Calculated properties

RPBE + transition-state theory with r²SCAN vibrations gives Al2 Sc1 in Fd$\bar{3}$m (no deviation from stoichiometry) (remark: the same calculation in r2SCAN missed its lab check on diffusion in compounds; a lower path may exist) a Arrhenius activation energy at 300 °C of the net-transport (not tracer) diffusivity of Sc of 2.66 eV, a log10 of the net-transport (not tracer) diffusivity of Sc in cm²/s at 100 °C of -37.2, a log10 of the net-transport (not tracer) diffusivity of Sc in cm²/s at 300 °C of -24.6 and a log10 of the net-transport (not tracer) diffusivity of Sc in cm²/s at 400 °C of -21.2.
r2SCAN meta-GGA predicts that the 24 Ga atoms in low-density amorphous InGaZnO$_{4}$ (5.53 g/cm³) (no defects, quench #6) (remark: not checked against measurements; a learned potential made the glass) has a standard deviation over atoms of the initial-state Ga 1s shift of 0.22 eV, a lowest initial-state Ga 1s binding-energy shift (relative to their mean) of -0.47 eV and a highest initial-state Ga 1s binding-energy shift (relative to their mean) of 0.37 eV.
HSE06 on r²SCAN geometries gives an O atom (bonded to 2 In and 1 Ga; to 2 In and 2 Ga without the defect; 2.71 Å from the defect) at an O vacancy (charge +2; the missing O was bonded to 1 In and 2 Ga; nearest metals Ga at 2.0 Å, In at 2.4 Å, Ga at 2.5 Å, Ga at 3.4 Å and Ga at 3.7 Å) in amorphous ternary oxide containing indium and gallium in a mole ratio of 1 to 5 (remark: such values missed their lab check; a learned potential made the glass; the structure isn't a minimum in HSE06; includes a lasting rearrangement of the glass) a quadrupole coupling C_Q of ¹⁷O of 3.29 MHz.
r2SCAN meta-GGA predicts that the F-decorated interface (3.3 F/nm²) between two Si-terminated fluorite CoSi$_{2}$(111) crystals (lower layer first, close-packed directions parallel, aligned electrodes) (remark: an idealized interface) has a mean Bader charge of the interlayer's F atoms of -0.98 e, a shortest F-Si distance of 1.76 Å and a shortest F-Co distance of 2.77 Å.
r²SCAN+rVV10 predicts that the reaction B-N + HF → B-F + H-N of one molecule with one B-N bond in amorphous sp²-bonded BN (at one 1.48 Å bond picked for a low transition state, with the attacked B bonded to 3 N, and the leaving N to 3 B at angles of 102° and 143° to the bond) (remark: not checked against measurements; the glass is a bond-switching model) has an energy of the molecule beside the bond before it reacts (relative to the free gas and the empty glass) of -0.59 eV.
HSE06 ΔSCF on r²SCAN+rVV10 geometries gives a Cl atom (in Cl3Zr; bonded to Zr, and to Hf of the surface; Cl-Zr 2.53 Å, Cl-surface Hf 2.69 Å) of the adsorbed product of the step O-H* + ZrCl4 → O-ZrCl3* + HCl on monoclinic HfO$_{2}$($\bar{1}$11) hydroxylated to 2.3 bridged and 2.3 terminal OH groups/nm² (adsorbed at an areal density of 0.76/nm²) (remark: its lab check passed, but had no case like this; the product may have lower forms) a core-level Cl 2p3/2 binding energy (from the vacuum level of the adsorbate-free surface, calibrated to one measured line) of 203.91 eV.
ωB97M-V//r²SCAN+rVV10 gives BuOH adsorbed on amorphous Al2O3 with 7.2 OH per nm² (0.90 intact molecules per nm²) (remark: not checked against measurements; one small patch, and a learned potential made the glass; the surface is metastable, as it has a lower form) an adsorption energy (negative if bound) of -1.36 eV.
rev-vdW-DF2 on r²SCAN+rVV10 geometries predicts that one bromine atom on free-standing single-layer hexagonal BN containing a single boron vacancy (where the atom lands) has a size of the largest atomic moment that opposes the main one (in its PAW sphere) of 0.52 μB and a size of the largest atomic moment (in its PAW sphere) of 0.52 μB.
HSE06 at r²SCAN's lattice gives a B–C defect pair ($\mathrm{B_{C}}$–$\mathrm{C_{i}}$) in 4H-carborundum (4H polytype, charge -1, Cs symmetry, local vibrational mode: the highest of 3 found about its light atoms, shared by the defect's C and B) a harmonic wavenumber of 1373 cm-1.
r²SCAN + one-dimensional multiphonon theory with HSE06 coupling predicts that N at an interstitial site in monoclinic gallium sesquioxide (spin-polarized, total moment 1 μB at charge state 0 and 0 μB at charge state -1, not the lowest-energy structure but a metastable one at charge state -1) (remark: a lower electronic state was found; such values missed their lab check badly, and real capture can be far faster) has a direct multiphonon capture cross-section at 300 K (electron capture at charge 0) of 2e-20 cm².
rev-vdW-DF2//r²SCAN+rVV10 gives the reaction OH* + MeSO3H → O3SMe* + H2O (surface group's replacement) on hydroxylated monoclinic ZrO$_{2}$($\bar{1}$11) surface with a bridging OH density of 4.5 nm⁻² (surface supercell of 1.33 nm²) (remark: not checked against measurements; no saddle was found; the barrier from the intact adsorbed state is unknown; the product isn't quite the equation's) an overall barrier (largest rise from any state to a later one, desorption included) of 0.19 eV.
r²SCAN-D4//ωB97X-D3(BJ) gives the gas-phase dissociative electron attachment e⁻ + AlMe(vinyl) → Al(vinyl)⁻ + CH3 (remark: not checked against measurements) a thermochemical threshold energy at 0 K of 1.58 eV.
r²SCAN-D4//rev-vdW-DF2 gives the vaporization of solid ZrF$_{4}$ to ZrF$_{4}$(g) (framework structure, space group P42/m, 8 formula units per primitive cell) (remark: the same calculation in rev-vdW-DF2 missed its lab check on differences between like compounds) a static sublimation energy (no vibrations) of 238.9 kJ/mol, a sublimation enthalpy at 298 K of 234.5 kJ/mol and a D4 dispersion part of the static sublimation energy of 18.0 kJ/mol.
optB88-vdW//rev-vdW-DF2 predicts that the reaction Ru(C2H5)Cp(CO)2* → Ru(cyclo[CCHCHCHCH])(C2H5)(CO)2* + H* on Ru(0001) precovered with 5.0 C2H5 per nm² (A = 1.59 nm²) (remark: the same calculation in rev-vdW-DF2 missed its lab check on clean surfaces' barriers; the layer rearranges into a higher form than its reference, and a lower one may exist; the search may have missed a lower arrangement of the layer) has an activation barrier from the adsorbed reactant of 0.69 eV and an energy of the transition state relative to the gas-phase reactant of -0.67 eV.
r²SCAN+rVV10 gives rutile-structured TiO$_{2}$ with 1 aluminum substituted for titanium and 1 interstitially incorporated hydrogen per 8 formula units (coherent (110) epitaxy on RuO$_{2}$, most stable of the configurations tested, P1, ideal rutile setting with a ≤ b) (remark: not checked against measurements; the cell is polar, so this may be a frozen ferroelectric's response; undoped rutile TiO2 comes out much too soft; includes local shifts around the defects) an ionic polarization from formal charges of 23.0 μC/cm².
transition-state theory on r²SCAN+rVV10 gives the reaction N-H* + MgCp2 → N-Mg(C5H5)* + CpH (first ligand exchange) on AlN (10$\bar{1}$0) surface, NH$_{2}$:Al = 1:1 and H:N = 1:1 in the top layer, NH$_{2}$ on Al and H on N (surface supercell of 0.93 nm²) (remark: this method missed its lab check on barriers; a higher saddle may lie on the way; the products lie above the transition state) a log10 of the rate constant of crossing the barrier in s⁻¹ (from the adsorbed state, 100 °C) of 0.7, a log10 of the rate constant of crossing the barrier in s⁻¹ (from the adsorbed state, 200 °C) of 3.3, a log10 of the rate constant of crossing the barrier in s⁻¹ (from the adsorbed state, 300 °C) of 5.0 and a log10 of the rate constant of crossing the barrier in s⁻¹ (from the adsorbed state, 400 °C) of 6.2.
ωB97M-V/C-PCM//B3LYP-D4 with no outer waters and a literature proton hydration energy predicts that the complexation of [WO(OH)3(H2O)2] by Cl⁻ in water that consumes H⁺ and yields [WOCl(OH)2(H2O)2] plus H2O (remark: not checked against measurements, and ωB97M-V/SMD's mean absolute error on binding constants is 8.1 log units) has a log10 of the equilibrium constant at 25 °C of 5.4.
r²SCAN+rVV10 gives a freestanding (11$\bar{2}$0)-oriented film of wurtzite ZnO (P63mc, 6 cation layers thick) (without adsorbed species) (remark: not checked against measurements) a spacing between cation layers 1 and 2 (counted from the surface, mean of both faces) of 1.327 Å, a spacing between cation layers 2 and 3 (counted from the surface, mean of both faces) of 1.703 Å and a spacing between cation layers 3 and 4 (counted from the surface, mean of both faces) of 1.557 Å.
r²SCAN+rVV10 predicts that antipolar orthorhombic (Pbca) ZrO$_{2}$ doped with 6.25 cat.% Al, charge-compensated by oxygen vacancies on 1.56% of the O sites (coherent with the (001) plane of the polar phase at +2% biaxial strain, in its own most stable orientation, one SQS supercell (Zr$_{30}$Al$_{2}$O$_{63}$)) (remark: not checked against measurements) has a theoretical band gap (counting any defect levels) of 4.1 eV.
RPBE//r²SCAN+rVV10 gives the reaction Si-H* + TiCl4 → Si-TiCl3* + HCl (ligand exchange on a hydrogen-ended surface) on hydrogen-terminated (100) surface of Si$_{0.5}$Ge$_{0.5}$ (2×1 reconstruction, one H per dimer atom) (surface supercell of 1.22 nm²) (remark: not checked against measurements; one random arrangement of the alloy) an activation barrier (from the adsorbed state) of 1.66 eV, a transition-state energy (relative to the separated reactants) of 2.16 eV, a reverse barrier (from the adsorbed products) of 0.25 eV and an overall barrier (largest rise from any state to a later one, desorption included) of 2.16 eV.
PBEsol on rescaled r²SCAN geometries predicts that a freestanding 3.1-nm-thick (111)-oriented thin film of copper in Fm$\bar{3}$m (15 atomic layers thick, top surface covered by an ordered nitrogen overlayer at 9 atoms nm⁻²) (remark: this method missed its lab check on elements' work functions) has a work function (mean of the top and bottom faces) of 5.74 eV.
HISS gives an amorphous Al$_{2}$O$_{3}$/bixbyite In$_{2}$O$_{3}$(001) heterostructure containing a near-interface Sn_In center with extra H (site in bixbyite In$_{2}$O$_{3}$, depth 0.9 Å, origin at interface 1) (remark: one site in one model; shallow levels aren't counted) a stable charge across the gap of bixbyite In2O3 of 2 e.
HISS gives a •As≡Ga3 center near the interface of HfO$_{2}$ on GaAs(110) (1.2 Å into the GaAs from interface 2, the lower (110) face of GaAs against HfO2, total charge +1, reaction: As-H + H in a bond of the channel → bare As + H2) (remark: one path at one site in one model; the bonds that change differ from those named; the end was held apart, and is no minimum; the H2 is bound to the site; a doubtful saddle; no saddle lies above both ends; the products have a lower arrangement; a lower spin state wasn't relaxed; not checked against measurements) a reverse barrier of 0.00 eV.
HSE06 hybrid DFT predicts that Fe at the Si position in α-quartz silicon(IV) oxide (most stable configuration of each charge state) (remark: the supercell may bias an open shell's anisotropy; not checked against measurements) has a lowest principal value of the elastic dipole (positive if it expands the crystal) (charge 0) of -1.1 eV, a middle principal value of the elastic dipole (positive if it expands the crystal) (charge 0) of 1.1 eV and a highest principal value of the elastic dipole (positive if it expands the crystal) (charge 0) of 4.1 eV.
harmonic transition-state theory on rev-vdW-DF2 predicts that the reaction TiCpCl3* + H* → TiCl3* + CpH* on Al-terminated Al3Ti(110) (remark: this method missed its lab check on barriers; the path may rise further; a lower minimum lies just before the saddle; only an estimate, as no saddle converged) has a log10 of the forward rate constant in s⁻¹ (200 °C, per site at unit coverages) of 12.2, a log10 of the forward rate constant in s⁻¹ (300 °C, per site at unit coverages) of 12.1 and a log10 of the forward rate constant in s⁻¹ (400 °C, per site at unit coverages) of 12.0.
rev-vdW-DF2 gives CO* on Mo(110) (A = 1.12 nm²) (remark: a forced packing, past saturation) a mean adsorption energy per adsorbate (negative if bound) (17.8 per nm²) of -0.98 eV.
HSE06 on r²SCAN+rVV10 geometries predicts that w-CuI with a 180° domain wall on (21$\bar{3}$0) (IDB*-type boundary kinked every 2½ cells, advancing by displacement of its kinks, biaxially strained by -3% in the plane normal to the polar axis) (remark: not checked against measurements; a lower form on the path isn't counted) has a wall energy of 67.8 mJ/m².
HSE06 hybrid DFT gives the V_O-2H complex in a-InGaZnO with In:Ga:Zn = 4:1:1 (remark: a learned potential made the glass; not checked against measurements; the RPA puts such levels lower in energy) a standard deviation over sites of the transition level (+2/0) of 0.23 eV and a standard deviation over sites of the transition level (+2/0, after any downhill hop at each charge) of 0.20 eV.
rev-vdW-DF2 gives adsorbed SiClOCH$_{3}$ on Si-terminated NbSi$_{2}$(10$\bar{1}$2) a net Bader charge on the adsorbate of -0.23 e, a work function change on adsorption (one adsorbate per 1.53 nm²) of -0.30 eV and a highest harmonic wavenumber of the adsorbate of 3045 cm-1.
rev-vdW-DF2 gives Mo(C$_{6}$H$_{6}$)$_{2}$ adsorbed on TiN(111) with a full monolayer of O at the next N lattice sites and 1/3 ML H bonded to the O (1.08 intact molecules per nm²) (remark: not checked against measurements; an idealized termination) an adsorption energy (negative if bound) of -0.89 eV.
ωB97M-V//ωB97X-D3(BJ) gives the gas-phase dissociation TiCp(OMe)3⁺ → TiCp(OMe)2 + OCH3⁺ (rearranged) (remark: not checked against measurements) a dissociation energy at 0 K of 2.57 eV.
r²SCAN+rVV10 predicts that a cluster of 6 Mo atoms on a MoTe$_{2}$ monolayer (remark: this method missed its lab check; reactions weren't searched for, so a lower one may exist) has an energy of a form that breaks surface bonds, relative to the lowest intact form of -1.32 eV.